Calculated properties

crystal	space group	case	functional	remark	result
carborundum	P63mc	Ta substituting for Si at the 90° Si-core basal Shockley partial, 4H polytype, Burgers vector 1/3⟨1-100⟩, line along ⟨11-20⟩, glide plane (0001), core structure: glide set, with the single-period reconstruction, one defect per 12.3 Å of line	HSE06 on r²SCAN geometries	the same calculation in r2SCAN missed its lab check in Si	E_b to the dislocation (q = +1, E_b > 0 attractive) 0.82 eV; E_b to the dislocation (q = 0, E_b > 0 attractive) 1.32 eV
α-quartz silicon(IV) oxide	-	F_O–Mg_Si, total magnetization (μB): 0 for q = +1, 1 for q = 0	HSE06	it has rearranged away from the named sites; such values missed their lab check	Franck–Condon shift d_FC in charge state 0, from the geometry of charge state +1 5.53 eV
amorphous InGaO_x (In/Ga = 3/1)	-	O atom (bonded to 2 In and 1 Ga at 1.83 to 2.15 Å), non-defective cell, melt-quench realization 5	r²SCAN	such values missed their lab check; a learned potential made the glass	oxygen-17 quadrupolar coupling C_Q 5.42 MHz; asymmetry parameter of the nuclear quadrupole interaction 0.42
non-crystalline TeO2	-	reaction Te-O + H2O → Te-OH + H-O of one molecule with one Te-O bond, single reaction site picked for a low TS: breaking bond 2.13 Å, first shell of attacked Te 4 O, first shell of leaving O 2 Te, angle at leaving atom 112°	rev-vdW-DF2 on r²SCAN+rVV10 geometries	the same calculation in r2SCAN+rVV10 missed its lab check on reaction energies; a learned potential made the glass	energy change on reaction, starting from the free gas and the gas-free glass (negative when favoured) -0.40 eV
clean monoclinic HfO2(-111) surface	-	C atom (in C4H9O; bonded to O and 3 C) of reacted tBuOH (split into C4H9O (on Hf) and H (on O)), surface coverage 0.76 nm⁻²	r²SCAN ΔSCF on r²SCAN+rVV10 geometries	its lab check passed, but had no case like this; other products may be lower	C 1s binding energy (referenced to the vacuum level of the adsorbate-free surface, calibrated to one measured line) 291.48 eV
wurtzite beryllium monoxide	P63mc	point defect H_i, net spin moment: 0 μB for charge +1, 1 μB for charge 0, metastable defect configuration for charge 0	HSE06	one charge is never the lowest (negative U); such values missed their lab check	Franck–Condon shift d_FC in charge state +1, from the geometry of charge state 0 3.56 eV; Huang–Rhys factor in charge state +1, starting from the geometry of charge state 0 34; effective vibrational energy ħΩ of the charge +1 state along the +1/0 configuration coordinate 101 meV; effective vibrational energy ħΩ of the charge 0 state along the +1/0 configuration coordinate 81 meV; photoluminescence linewidth at 0 K for recombination of a valence-band hole with the defect in charge state 0 1.17 eV
bare w-ZnO(10-10)	-	ordered monolayer of the alcohol C12H26O (R-OH → RO* + H*, R = dodecyl, H* on a surface anion), 2-molecule cell, 3.98 molecules/nm²	rev-vdW-DF2	not checked against measurements; protons moved, so the layer isn't quite the equation's product	energy of reaction per attached molecule starting from the unfunctionalised substrate and the gas (negative if downhill) -2.31 eV; areal reaction energy ΔE/A (uncoated surface and gas as reference, ΔE < 0 favorable) -9.2 eV/nm²
Al(CH3CH(CH2)CH3)3F(ads) on aluminum/ruthenium-terminated RuAl(110)	-	-	rev-vdW-DF2	-	shortest H-Ru distance (adsorbate H, surface Ru) 1.93 Å; shortest F-Al distance (adsorbate F, surface Al) 1.87 Å; longest Al-C bond length in the adsorbate 2.04 Å; longest C–C bond in the adsorbed species 1.54 Å; longest C-H bond length in the adsorbate 1.16 Å; length of the Al–F bond in the adsorbed state 1.85 Å
luzonite Ga0.75Al0.25As	-	point defect Pd_i, ordered alloy	r²SCAN with HSE06 band edges	a lower state may be missing; a charge may not be stable	highest stable defect charge state 1 e; lowest stable charge state q 0.00 e
amorphous In-Ga oxide (In:Ga = 1:2)	-	O atom (bonded to 2 In and 1 Ga at 1.79 to 2.30 Å), defect-free, quenched sample 5	HSE06 on r²SCAN geometries	such values missed their lab check; a learned potential made the glass	oxygen-17 quadrupolar coupling C_Q 6.00 MHz
solid Cr(thd)3	-	ordered C2/c representation of a disordered molecular crystal, 4-formula-unit primitive cell, hypothetically packed as in the analogous Sc compound	r²SCAN-D4//rev-vdW-DF2	the same calculation in rev-vdW-DF2 missed its lab check on differences between like compounds	electronic sublimation energy (no vibrational corrections) 130.7 kJ/mol; ΔH_subl at 298 K (est., static energy less 2RT) 125.8 kJ/mol; D4 vdW part of the vibrationless sublimation energy 107.3 kJ/mol
ZrO2:La (Pca2₁, 6.25% cation-site substitution, 1.56% of O sites vacant for charge balance)	-	biaxially strained (-1%) (001) film, single Zr30La2O63 SQS, coherent polarization reversal, O-crossing path through Pbcm (cation planes traversed)	GGA-PBEsol	not checked against measurements	switching barrier E_b 124.9 meV per formula unit; total energy change on polarization reversal with the dopant configuration frozen 4.2 meV per formula unit; spontaneous polarisation along c, taken as half the switched charge 65.2 μC/cm²
nickel disilicide	Fm-3m	one C atom captured by the Ni monovacancy, C in 4-fold Si coordination	r²SCAN	-	Bader charge on C -2.54 e; QTAIM atomic basin volume of C 14.8 Å3
Ag diffusion along the coincidence interface between Cu (111) and the Ta-terminated (0001) face of WC-type TaN	-	domain-matched at 4:3 surface unit cells, 30° twist, TaN carrying strains of -0.6% and -0.6%	GGA-PBEsol	the same calculation in r2SCAN missed its lab check; an idealized interface	E(substitutional Ag) − E(most stable Ag state there) 0.00 eV; energy of substitutional Ag paired with an Cu-site vacancy, relative to the lowest-energy Ag state there 0.51 eV
h-boron nitride	P63/mmc	C_N–H_i, at the measured lattice, charge -1, spin 1/2, about C3v symmetry, nucleus: B with 3 N at 1.48 Å and 1 H at 1.55 Å, 1.55 Å from the atom with the most spin	HSE06	this charge is never the stable one; in a test radical the isotropic part was over 25% off the all-electron value	¹¹B isotropic HFCC 71.1 MHz; A_dip(¹¹B) (A∥ = A_iso + 2A_dip) 21.7 MHz
W substitution for Si at the (131) TB of C54 TiSi2	-	1 solute atom per 0.73 nm², axes chosen with a < b < c	GGA-PBEsol	not checked against measurements	free-surface minus interface segregation energy per solute atom (Rice-Wang, negative = embrittling), with the most stable site on either fracture surface 0.08 eV
SiH2CH3 adsorbed on Si-terminated PtSi(011) (axes b < a < c) precovered with 4.4 PF3 per nm²	-	supercell area of 1.58 nm²	optB88-vdW//rev-vdW-DF2	the same calculation in rev-vdW-DF2 missed its lab check on clean surfaces; the layer rearranges into a lower form than its reference; the search may have missed a lower arrangement of the layer	ΔE_f (vs. CH4(g), SiH4(g), H2(g)) 0.04 eV; weakening of adsorption relative to the clean surface (positive if weaker) 0.84 eV
a single Ag adatom on Pt(111) under 1.5% of biaxial tension	-	-	GGA-PBEsol	-	shortest distance to an Pt atom at the transition state of the lowest-barrier hop 2.62 Å; z_TS − z_top(clean) for the lowest-barrier hop 2.12 Å; Bader charge at the transition state of the lowest-barrier hop 0.28 e; abs(m_s) of the adatom from Hirshfeld partitioning, saddle point of the lowest-barrier hop 0.00 Bohr magnetons
amorphous In-Zn oxide (In:Zn = 2:1)	-	O atom (bonded to 2 In and 1 Zn at 1.96 to 2.18 Å), defect-free, quenched sample 8	r²SCAN	such values missed their lab check; a learned potential made the glass	oxygen-17 quadrupolar coupling C_Q -4.72 MHz; asymmetry parameter of the nuclear quadrupole interaction 0.89
amorphous InZnO_x (In/Zn = 5/1)	-	O atom (bonded to 4 In; 3.89 Å from the defect) at an O vacancy holding two H (charge 0; as two H on metals; the missing O was bonded to 3 In; nearest metals In at 1.8 Å, In at 2.3 Å, In at 2.4 Å, In at 3.1 Å and In at 3.3 Å)	r²SCAN	such values missed their lab check; a learned potential made the glass	oxygen-17 quadrupolar coupling C_Q 2.44 MHz; asymmetry parameter of the nuclear quadrupole interaction 0.64
amorphous InGaO_x (In/Ga = 2/1)	-	O atom (bonded to 3 In at 2.06 to 2.20 Å), non-defective cell, melt-quench realization 4	r²SCAN	such values missed their lab check; a learned potential made the glass	oxygen-17 quadrupolar coupling C_Q 4.51 MHz; asymmetry parameter of the nuclear quadrupole interaction 0.82
β-Si3N4(10-10) with surface densities of 4.5 nm⁻² for NH2 and 4.5 nm⁻² for NH	-	band of the bend of NH bonded to two Si (one mode per cell) at the reacting site after the step N-H* + SiMe3(NMe2) → N-SiMe3* + HNMe2, 1.3 nm² surface cell	GGA-PBEsol	such values missed their lab check in r2SCAN+rVV10; the product may have lower forms	harmonic wavenumber 1255 cm^-1
metallic silver	Fm-3m	suspended (111)-oriented film, 0.71 nm in thickness,, 3-atomic-layer slab, ordered N adsorption on the top side at a coverage of 6.9 × 10¹⁴ atoms/cm², conduction along [10-1] at 300 K	r²SCAN	not checked against measurements; magnetic here, unlike the bulk, perhaps spuriously; the adsorbed layer is unstable against desorbing as molecules	width-normalised Sharvin conductance G_Sh/W 3.80 G₀/nm; ballistic conductance per unit cross-sectional area 0.414 ×10¹⁵ S/m²; ballistic conductance per unit area relative to bulk 0.457; relative conductivity σ/σ_bulk (constant-τ approximation, same τ for both) 0.259; relative contribution of the higher-conductance spin channel to the ballistic conductance 56 %; fraction of the adsorbate-free film's ballistic conductance along the same lattice direction 0.434
substitutional defect Si_S in an unsupported 1T-ZrS2 sheet one monolayer thick	-	-	rev-vdW-DF2	depends on the cell's size; a carrier spreads over the cell; one charge is never the lowest in HSE06 (negative U); such values missed their lab check	ε(0/1-) − E_v 1.69 eV; E_c − ε(0/1-) -0.56 eV; ε(0/-1) vs. vacuum -4.90 eV
reaction Ru(Me-amd)2(CO)2* → Ru(Me-amd)(CO)2* + Me-amd* on Ru(10-15) precovered with 5.9 CO per nm²	-	1.69 nm² cell, Me-amd: N,N'-dimethylacetamidinate	rev-vdW-DF2	-	breaking Ru-N bond distance at the TS 2.67 Å; transition-state imaginary-mode wavenumber with immobile slab atoms, sign dropped 66 cm^-1; net adsorbate charge at the transition state from Bader analysis -0.58 e; ΔE_ZPE‡ for the forward reaction 0.00 eV
otherwise hydrogen-covered silicon (110) face	-	gain peak (mostly the symmetric As-H stretch of AsH2 bonded to Ge) in the infrared difference spectrum (after less before, reacting groups only, field normal to the surface, 20 cm-1 line width) of the step AsH3(g) → AsH2* + H* (at two bonded surface atoms (bare Ge and bare Ge)), 1.3 nm² surface cell	r²SCAN+rVV10	the product may have lower forms	harmonic wavenumber 2165 cm^-1
Cs adatom on free-standing single-layer 1H-MoS2 containing three empty S columns about one ring	-	-	RPBE on r²SCAN+rVV10 geometries	the same calculation in r2SCAN+rVV10 missed its lab check	−ΔE_ads at the most stable site, relative to the free atom 3.02 eV; ΔE_TS for atom permeation, referenced to the gas-phase atom 3.90 eV; energy change from an adatom on the pristine sheet to the most stable site -1.63 eV; energy at the through-sheet saddle point with respect to an adatom on the defect-free sheet 5.28 eV
the reaction Al(Cp)* → Al* + (Cp)* on Al/Cu-terminated η2-CuAl(001) (axes b < c < a)	-	-	r²SCAN+rVV10//rev-vdW-DF2	the same calculation in rev-vdW-DF2 missed its lab check; only an estimate, as no saddle converged	barrier height from the adsorbed reactant to the transition state 0.07 eV; saddle-point energy with respect to the gaseous reactant -1.32 eV
the gas-phase ligand exchange Rh(MeCp)(chd) + Al(CH3)3 → Rh(CH3)(chd) + Al(MeCp)(CH3)2	-	chd: 1,3-cyclohexadiene	ωB97X-D3(BJ)	-	reacting Rh-C bond length in reactant 1 2.20 Å; MBO(Rh–C) for the reacting bond in the first reactant 1.85; Hirshfeld stockholder charge of the first reactant's rhodium atom 0.33 e; length of the reacting Al–C bond in the second reactant 1.96 Å; BO_Mayer(Al–C) of the reacting bond in reactant 2 1.05; Hirshfeld charge of the aluminum atom in the second reactant 0.59 e
amorphous 4:1:1 indium-gallium-zinc oxide	-	Ga atom (bonded to 5 O; 3.70 Å from the defect) at an O vacancy (charge +2; the missing O was bonded to 4 In; nearest metals In at 2.2 Å, In at 2.4 Å, In at 2.5 Å, In at 2.7 Å and In at 3.6 Å)	r²SCAN	not checked against measurements; a learned potential made the glass; without the cell's charged background, about 0.2 eV higher per unit of positive charge; with the core hole its sign may differ	ΔE_B(Ga 1s, initial state) with respect to the pristine-film Ga average 0.20 eV; defect-induced initial-state shift in the Ga 1s binding energy of the same atom 0.20 eV
gaseous Rh(allyl)(CO)	-	name: (allyl)(carbonyl)rhodium	G0W0@ωB97X-D3(BJ)//ωB97X-D3(BJ)	not checked against measurements	IE of occupied level 1, numbered from the top with degenerate levels merged 7.4 eV; IE of occupied level 2, numbered from the top with degenerate levels merged 8.0 eV; IE of occupied level 3, numbered from the top with degenerate levels merged 8.4 eV; IE of occupied level 4, numbered from the top with degenerate levels merged 8.7 eV; IE of occupied level 5, numbered from the top with degenerate levels merged 9.9 eV; IE of occupied level 6, numbered from the top with degenerate levels merged 11.5 eV
NHMe2/Au(111) (bare surface)	-	molecular adsorption, coverage 0.86 nm⁻²	r²SCAN+rVV10	the real surface's reconstruction is left out	surface distortion energy 0.04 eV; E(adsorbate in adsorbed geometry) − E(relaxed free adsorbate) 0.02 eV; interaction energy between the deformed adsorbate and the deformed surface -1.07 eV; adsorption energy contribution from nonlocal vdW correlation -0.36 eV